DFT results

At the LAK on r²SCAN geometries level, GaSb (space group F-43m) doped with 5.5×10²⁰ cm⁻³ Be occupying 3.12% of the Ga sublattice (periodic array of neutral dopants, at the undoped r2SCAN+rVV10 lattice, no spin-orbit coupling) (remark: the same calculation in HSE06 missed its lab check) shows a rigid-band blue shift of the absorption edge of the undoped host at the same hole density of 0.471 eV, a plasma effective mass of holes (undoped host, rigid bands, same carrier density) of 0.325 m_0 and a rigid-band unscreened plasma energy of the pristine host at equal hole density of 1.53 eV.